Simulation summary

1. NiCoZr₃ (space group C2/m, monoclinic): DFT-r2SCAN Ni quadrupolar coupling constant CQ (absolute value) 8.51 MHz, highest zero-field quadrupole resonance frequency of the Ni nuclei 4.27 MHz
2. InLiBr₂ (space group Pnma, orthorhombic): r2SCAN+rVV10 In quadrupolar coupling constant CQ (absolute value) 64.3 MHz, highest zero-field quadrupole resonance frequency of the In nuclei 10.7 MHz
3. GdSrLiSe₃ (space group C2/m, monoclinic): r2SCAN+rVV10 Sr quadrupolar coupling constant CQ (absolute value) 21.7 MHz, highest zero-field quadrupole resonance frequency of the Sr nuclei 3.60 MHz, main component Vzz of the EFG tensor at Gd -1.23 ×10²¹ V/m², ηQ(Gd) 0.60, Gd quadrupolar coupling constant CQ (absolute value) 37.8 MHz, highest zero-field quadrupole resonance frequency of the Gd nuclei 20.0 MHz
4. CaNiVO₉P₂ (space group Pnma, orthorhombic): r2SCAN+U Ni quadrupolar coupling constant CQ (absolute value) 20.5 MHz, highest zero-field quadrupole resonance frequency of the Ni nuclei 10.3 MHz, main component Vzz of the EFG tensor at V 4.17 ×10²¹ V/m², ηQ(V) 0.97, V quadrupolar coupling constant CQ (absolute value) 5.24 MHz, highest zero-field quadrupole resonance frequency of the V nuclei 1.01 MHz
5. TaBS (space group R3̄m, rhombohedral): r2SCAN+rVV10 B quadrupolar coupling constant CQ (absolute value) 0.372 MHz, highest zero-field quadrupole resonance frequency of the B nuclei 0.186 MHz, main component Vzz of the EFG tensor at S -2.62 ×10²¹ V/m², ηQ(S) 0.00, S quadrupolar coupling constant CQ (absolute value) 4.40 MHz, highest zero-field quadrupole resonance frequency of the S nuclei 2.20 MHz
6. AgSnGeS4 (space group Imma): DFT-r2SCAN Ge quadrupolar coupling constant CQ (absolute value) 7.90 MHz, highest zero-field quadrupole resonance frequency of the Ge nuclei 1.26 MHz
7. BiAg₂SrSb (space group P4/nmm, tetragonal): r2SCAN+rVV10 Bi quadrupolar coupling constant CQ (absolute value) 487 MHz, highest zero-field quadrupole resonance frequency of the Bi nuclei 81.1 MHz, main component Vzz of the EFG tensor at Sb 5.43 ×10²¹ V/m², ηQ(Sb) 0.00, Sb quadrupolar coupling constant CQ (absolute value) 71.3 MHz, highest zero-field quadrupole resonance frequency of the Sb nuclei 21.4 MHz
8. GaIn₂As₃ (space group I4̄m2, tetragonal): r2SCAN+rVV10 Ga quadrupolar coupling constant CQ (absolute value) 7.61 MHz, highest zero-field quadrupole resonance frequency of the Ga nuclei 3.80 MHz
9. Ba3GaAlSi2 (space group Imm2): DFT-r2SCAN Al quadrupolar coupling constant CQ (absolute value) 3.89 MHz, highest zero-field quadrupole resonance frequency of the Al nuclei 1.12 MHz
10. ZnB₂F₈ (space group C2/c, monoclinic): r2SCAN+rVV10 B quadrupolar coupling constant CQ (absolute value) 0.824 MHz, highest zero-field quadrupole resonance frequency of the B nuclei 0.414 MHz
11. Ti₃Zn₂O₈ (space group R3̄m, rhombohedral): DFT-r2SCAN Ti quadrupolar coupling constant CQ (absolute value) 42.8 MHz, highest zero-field quadrupole resonance frequency of the Ti nuclei 9.10 MHz
12. Hg₂RbCs₂Br₇ (space group I4/mmm, tetragonal): r2SCAN+rVV10 Rb quadrupolar coupling constant CQ (absolute value) 1.61 MHz, highest zero-field quadrupole resonance frequency of the Rb nuclei 0.805 MHz